Simulation summary

- MgLaSi2 (space group I41/amd), (110) surface, 4.5 Å film: DFT-r2SCAN work function 3.50 eV